First-principles data

Ir2Rh in Immm, (001) surface, 8.1 Å film
functional: HISS
DOS within ~0.2 eV of EF: 0.858 states/eV per atom

Ge2NiSr2 in C2/m
functional: r2SCAN+SOC
DOS within ~0.2 eV of EF: 0.621 states/eV per atom

AuCu2Sn4 in R-3m
functional: DFT-PBEsol
DOS within ~0.2 eV of EF: 0.401 states/eV per atom

GaMgRu, (100) film, about 10 Å thick (on the ordered crystal's own axes)
functional: N12
DOS within ~0.2 eV of EF: 0.592 states/eV per atom